DFT (PBEsol) run on cubic perovskite HfCaO₃, under 12 GPa finished: volume = 12.6 Å³/atom
PBE+U run on CsCoSiO4 [Pna21] finished: net magnetic moment = 0.00 μB/atom
DFT (PBE) run on ReMgSr₂O₆ [Fm3̄m, #225], +2.25% shear, axes [001] and [110] finished: mean distance to the nearest neighbour = 2.109 Å, shortest distance from Re to its first shell of neighbours = 1.923 Å, longest distance from Re to its first shell of neighbours = 1.924 Å
DFT-LDA run on Ti₂ZrPb₃O₉ [P4mm, #99] (remark: doubtful: it includes the strain energy of another functional's geometry) finished: formation energy = -2.70 eV/atom